Computed values

compound & symmetry & theory & result \\
\hline
ScAgPdIn & F-43m & HSE06 & density of states within about 0.2 eV of the Fermi energy 0.432 states/eV per atom; mean carrier speed at the Fermi energy 6.380 10⁵ m/s; Hill-averaged shear modulus GH 36.18 GPa; polycrystalline Young's modulus (Hill) 97.66 GPa; elastic stiffness coefficient c11 176.0 GPa; elastic stiffness coefficient c12 50.59 GPa \\
CoPtNi & #44 & PBEsol+SOC & density of states within about 0.2 eV of the Fermi energy 0.999 states/eV per atom; largest local spin magnetic moment μ_spin 1.790 μ_B; largest orbital moment magnitude on any atom 0.064 μ_B \\
ZnAl₃ & #187 & PBEsol & density of states within about 0.2 eV of the Fermi energy 0.418 states/eV per atom; mean carrier speed at the Fermi energy 10.53 10⁵ m/s; Hill-averaged shear modulus GH 20.29 GPa; polycrystalline Young's modulus (Hill) 56.10 GPa; elastic stiffness coefficient c11 123.1 GPa; elastic stiffness coefficient c12 65.24 GPa \\
La₂Au & #225 & HSE06 & density of states within about 0.2 eV of the Fermi energy 1.214 states/eV per atom \\